We ran transition-state theory on r²SCAN+rVV10 on the reaction Ru(tmm)(CO)3 → Ru(tmm)(CO)2* + CO (Ru(tmm)(CO)3 = tricarbonyl(trimethylenemethane)ruthenium) at a full inhibitor layer of butanethiol (bound by BuSH + OH* → C4H9S* + H2O; 4.1 per nm²), less one molecule per cell, on amorphous MoO3 with 4.1 OH/nm² (model of the native oxide on Mo) (supercell area 1.46 nm², p_gas = 10 Pa) (remark: not checked against measurements; from a constrained structure, not a true saddle; one patch of a glass that a learned potential made; with estimated vibrations) and found that its log10 of the prefactor of the reaction from the adsorbed state in s⁻¹ (250 °C) is 14.0 and its log10 of the rate constant of the reaction from the adsorbed state in s⁻¹ (250 °C) is -6.5.
When the reaction [C4H9S]* + MoO2Cl2 → Cl* + [C4H9S]MoO2Cl at a full inhibitor layer of butanethiol (bound by BuSH → C4H9S* + ½ H2; 5.6 per nm²) on clean Cu(110) (supercell area 1.08 nm², p_gas = 10 Pa) is calculated with transition-state theory on r²SCAN+rVV10 (remark: not checked against measurements; a lower path may exist; from a constrained structure, not a true saddle; the top may be a constrained point on the way into the layer; with estimated vibrations), the log10 of the prefactor of the reaction from the adsorbed state in s⁻¹ (400 °C) is 12.8 and the log10 of the rate constant of the reaction from the adsorbed state in s⁻¹ (400 °C) is -2.5.